Within PBE+U, MnCo2TiF10 (P21/c) is found to have a maximum local spin moment of 4.650 μ_B.

AuInNi (P63/mmc) was studied in LDA (VWN), where its calculated band gap Eg equals 0.00 eV.

Within HSE03, ordered CuCl0.25I0.75 (Cm) is found to have a calculated band gap Eg of 2.10 eV.

Within DFT-PBEsol, PtSi2Zr (Pmn21) ((001) in-plane biaxial strain of +1.2%) is found to have a cell parameter a of 4.114 Å, a b of 5.817 Å, a unit-cell parameter c of 5.237 Å, a volumetric mass density of 9.076 g/cm3, an average distance from each atom to its closest neighbor of 2.585 Å and a shortest Si–X distance (X in the first shell) of 2.532 Å.